Within hybrid DFT (HSE06), cubic Ir7Os (space group Fm-3m) is found to have a minimum optical phonon frequency ω_min at the Γ point (imaginary modes negative) of 113.2 1/cm.

tetragonal Ba2BiNa2Sb (space group P-4m2) was studied in hybrid DFT (HSE06), where its minimum optical phonon frequency ω_min at the Γ point (imaginary modes negative) equals 26.44 1/cm.

Within DFT-PBEsol, tetragonal Cs4CuO2RbTe (space group P4/mmm) (cell parameters taken from Cs4RbCuO2Se) is found to have a minimum optical phonon frequency ω_min at the Γ point (imaginary modes negative) of 26.31 1/cm.

Within DFT (r2SCAN), tetragonal Al2BGaN4 (space group I-42m) (biaxially strained by -1% in the (001) plane) is found to have a minimum optical phonon frequency ω_min at the Γ point (imaginary modes negative) of 270.6 1/cm, a directionally averaged lattice thermal conductivity κ_L at 300 K of 85.94 W m⁻¹ K⁻¹, a phonon thermal conductivity perpendicular to the c-axis at 300 K of 91.45 W m⁻¹ K⁻¹, a c-axis component of the lattice thermal conductivity tensor at 300 K of 74.92 W m⁻¹ K⁻¹ and an average lattice thermal conductivity of the isotopically pure crystal at 300 K of 90.54 W m⁻¹ K⁻¹.

Within DFT-PBEsol, rhombohedral Al3LaPt4 (space group R-3m) (biaxially strained by +2.25% in the (11-20) plane) is found to have a minimum optical phonon frequency ω_min at the Γ point (imaginary modes negative) of 60.37 1/cm.

Within DFT (r2SCAN), tetragonal CdSe4Zn3 (space group P-4m2) is found to have a minimum optical phonon frequency ω_min at the Γ point (imaginary modes negative) of 44.89 1/cm.

Within B3LYP+SOC, cubic HgTe4Zn3 (space group P-43m) is found to have a minimum optical phonon frequency ω_min at the Γ point (imaginary modes negative) of 37.55 1/cm.

orthorhombic MnO6Pd2Pt (space group Cmmm) (biaxially strained by +1.5% in the (001) plane, cell otherwise fixed) was studied in DFT (r2SCAN), where its minimum optical phonon frequency ω_min at the Γ point (imaginary modes negative) equals 105.3 1/cm.

rhombohedral calcium hafnate (space group R-3) was studied in DFT-PBEsol, where its minimum optical phonon frequency ω_min at the Γ point (imaginary modes negative) equals 121.8 1/cm, its directionally averaged lattice thermal conductivity κ_L at 300 K equals 9.034 W m⁻¹ K⁻¹, its phonon thermal conductivity perpendicular to the c-axis at 300 K equals 10.02 W m⁻¹ K⁻¹, its c-axis component of the lattice thermal conductivity tensor at 300 K equals 7.069 W m⁻¹ K⁻¹ and its average lattice thermal conductivity of the isotopically pure crystal at 300 K equals 9.079 W m⁻¹ K⁻¹.

MnGaGe (space group P4/nmm) (+2.25% shear strain between [110] and [001]) was studied in HSE12s (remark: doubtful), where its minimum optical phonon frequency ω_min at the Γ point (imaginary modes negative) equals 68.38 1/cm.

Within DFT (r2SCAN), Na2Ge2O5 (space group C2/m) (on the lattice of Na2Ti2O5) is found to have a minimum optical phonon frequency ω_min at the Γ point (imaginary modes negative) of -96.15 1/cm, a mean electronic dielectric constant ε_∞ of 3.321 and an isotropically averaged refractive index n(λ → ∞) of 1.822.

Within DFT-PBEsol, orthorhombic GeHfO8Sn2 (space group Pmmm) is found to have a minimum optical phonon frequency ω_min at the Γ point (imaginary modes negative) of 70.94 1/cm.

Within DFT-PBEsol, rhombohedral EuHO (space group R-3m) (biaxially strained by -1.5% in the (0001) plane) is found to have a minimum optical phonon frequency ω_min at the Γ point (imaginary modes negative) of 99.34 1/cm.

CaZr2Ir2 (space group I4/mmm) (-3% biaxial strain in the (001) plane) was studied in DFT (r2SCAN), where its minimum optical phonon frequency ω_min at the Γ point (imaginary modes negative) equals 100.3 1/cm.

Within DFT-PBEsol, rhombohedral CdPbS2 (space group R3m) (cell parameters taken from CdHgS2) is found to have a minimum optical phonon frequency ω_min at the Γ point (imaginary modes negative) of -49.42 1/cm.

Within DFT (r2SCAN), tetragonal AuMoPt2 (space group P4/mmm) (cell parameters taken from MoPt2Cu) is found to have a minimum optical phonon frequency ω_min at the Γ point (imaginary modes negative) of 103.4 1/cm.